DFT results

wurtzite AlN with In on 4.17% of the cation sites and Y on 4.17% of the cation sites, stress-free, one quasi-random Al44In2Y2N48 cell, lowest unconstrained path found for polarization reversal in 48 formula units by HSE06 on r²SCAN+rVV10 geometries (remark: not checked against measurements) -> switching barrier 78.6 meV per formula unit
wurtzite AlN with Zn on 16.7% of the cation sites and Zr on 16.7% of the cation sites, (0001) film at +3% biaxial strain, one quasi-random Al32Zn8Zr8N48 cell, uniform polarization reversal through the layered hexagonal structure by DFT (r2SCAN) (remark: not checked against measurements) -> switching barrier 158.7 meV per formula unit, energy of the reversed state relative to the start, with the dopants left in place -6.6 meV per formula unit, spontaneous polarization (half the charge switched along c) 102.2 μC/cm²
wurtzite ZnO with 25% Be on the cation sublattice, (0001) film at +2% biaxial strain, one quasi-random Zn36Be12O48 cell, uniform polarization reversal through the layered hexagonal structure by DFT (r2SCAN) (remark: not checked against measurements) -> switching barrier 175.8 meV per formula unit, energy of the reversed state relative to the start, with the dopants left in place -2.8 meV per formula unit, spontaneous polarization (half the charge switched along c) 84.3 μC/cm²
wurtzite Zn0.67Mg0.33O:In with 4.17% cation-site substitution and 2.08% of cation sites vacant for charge compensation, stress-free, one quasi-random Zn29Mg16In2O48 cell, lowest unconstrained path found for polarization reversal in 48 formula units by DFT (LDA) (remark: not checked against measurements) -> switching barrier 28.9 meV per formula unit
polar orthorhombic (Pca21) ZrO2 with Ba on 6.25% of the cation sites and Nb on 12.5% of the cation sites, stress-free, one quasi-random Zr26Nb4Ba2O64 cell, uniform polarization reversal with oxygen crossing the cation planes, through Pbcm by r²SCAN+rVV10 (remark: not checked against measurements) -> switching barrier 75.2 meV per formula unit, energy of the reversed state relative to the start, with the dopants left in place 1.0 meV per formula unit, spontaneous polarization (half the charge switched along c) 63.1 μC/cm²
Sc- and P-codoped o-HfO2 (Pca2₁), Sc at 6.25% and P at 6.25% of the cation sublattice, stress-free, one quasi-random Hf28Sc2P2O64 cell, uniform polarization reversal with oxygen crossing the cation planes, through Pbcm by DFT (PBEsol) (remark: not checked against measurements) -> switching barrier 168.9 meV per formula unit, energy of the reversed state relative to the start, with the dopants left in place -2.9 meV per formula unit, spontaneous polarization (half the charge switched along c) 80.9 μC/cm²
calcium- and titanium-codoped wurtzite AlN, with 8.33% and 8.33% of cation sites occupied, respectively, (0001) film at +2% biaxial strain, one quasi-random Al40Ca4Ti4N48 cell, uniform polarization reversal through the layered hexagonal structure by DFT (r2SCAN) (remark: not checked against measurements) -> switching barrier 241.3 meV per formula unit, energy of the reversed state relative to the start, with the dopants left in place 15.1 meV per formula unit, spontaneous polarization (half the charge switched along c) 116.8 μC/cm²
Y- and W-codoped o-HfO2 (Pca2₁), Y at 6.25% and W at 3.12% of the cation sublattice, stress-free, one quasi-random Hf29Y2WO64 cell, uniform polarization reversal with oxygen crossing the cation planes, through Pbcm by DFT (r2SCAN) (remark: not checked against measurements) -> switching barrier 175.7 meV per formula unit, energy of the reversed state relative to the start, with the dopants left in place 1.1 meV per formula unit, spontaneous polarization (half the charge switched along c) 69.5 μC/cm²
polar orthorhombic (Pca21) ZrO2 with Sn on 6.25% of the cation sites, (111) film at -2% biaxial strain, one quasi-random Zr30Sn2O64 cell, lowest unconstrained path found for polarization reversal in 32 formula units by HSE06 on r²SCAN+rVV10 geometries (remark: not checked against measurements) -> switching barrier 28.0 meV per formula unit
polar orthorhombic (Pca21) HfO2 with N on 1.56% of the anion sites and F on 1.56% of the anion sites, stress-free, Hf32O62NF cell, uniform polarization reversal with the polar and spacer layers swapping roles by DFT (r2SCAN) (remark: not checked against measurements; another path to the same state is lower) -> switching barrier 76.6 meV per formula unit
beryllium- and tin-codoped wurtzite AlN, with 12.5% and 12.5% of cation sites occupied, respectively, stress-free, one quasi-random Al36Be6Sn6N48 cell, lowest unconstrained path found for polarization reversal in 48 formula units by r²SCAN+rVV10 (remark: not checked against measurements) -> switching barrier 72.7 meV per formula unit
wurtzite AlN with Mg on 8.33% of the cation sites and Hf on 8.33% of the cation sites, (0001) film at -1% biaxial strain, one quasi-random Al40Mg4Hf4N48 cell, uniform polarization reversal through the layered hexagonal structure by DFT (PBEsol) (remark: not checked against measurements) -> switching barrier 361.4 meV per formula unit, energy of the reversed state relative to the start, with the dopants left in place 5.4 meV per formula unit, spontaneous polarization (half the charge switched along c) 128.8 μC/cm²
polar o-ZrO2 with 12.5% of the cations replaced by Ti, (001) film at 0% biaxial strain, one quasi-random Zr28Ti4O64 cell, uniform polarization reversal with the polar and spacer layers swapping roles by DFT (r2SCAN) (remark: not checked against measurements) -> switching barrier 22.5 meV per formula unit, energy of the reversed state relative to the start, with the dopants left in place -2.4 meV per formula unit, spontaneous polarization (half the charge switched along c) 42.7 μC/cm²
Sr- and W-codoped o-Hf0.5Zr0.5O2 (Pca2₁), Sr at 6.25% and W at 6.25% of the cation sublattice, stress-free, one quasi-random Hf14Zr14Sr2W2O64 cell, uniform polarization reversal with oxygen crossing the cation planes, through Pbcm by DFT (PBEsol) (remark: not checked against measurements) -> switching barrier 129.1 meV per formula unit, energy of the reversed state relative to the start, with the dopants left in place 1.3 meV per formula unit, spontaneous polarization (half the charge switched along c) 68.1 μC/cm²
polar orthorhombic (Pca21) ZrO2 with Ce on 6.25% of the cation sites, (111) film at +1% biaxial strain, one quasi-random Zr30Ce2O64 cell, lowest unconstrained path found for polarization reversal in 32 formula units by r²SCAN+rVV10 (remark: not checked against measurements; its saddle is one of uniform reversal) -> switching barrier 27.3 meV per formula unit
Sr- and Mo-codoped o-HfO2 (Pca2₁), Sr at 3.12% and Mo at 3.12% of the cation sublattice, stress-free, one quasi-random Hf30SrMoO64 cell, uniform polarization reversal with oxygen crossing the cation planes, through Pbcm by DFT (r2SCAN) (remark: not checked against measurements) -> switching barrier 167.8 meV per formula unit, energy of the reversed state relative to the start, with the dopants left in place 1.9 meV per formula unit, spontaneous polarization (half the charge switched along c) 70.3 μC/cm²